Computed values

| Compound | Symmetry | System | Method | Result | experiment |
|---|---|---|---|---|---|
| SiB2C4SOClF27 | P1 | (02-1) surface | r²SCAN+D4 | surface energy per unit area 0.1 J/m2 | - |
| CaO | - | - | Slack's formula on r²SCAN's elastic constants | phonon thermal conductivity at room temperature (Slack model) 78.4 W/m-K | thermal conductivity 14 W/(m K) (ceramic, pore-free) |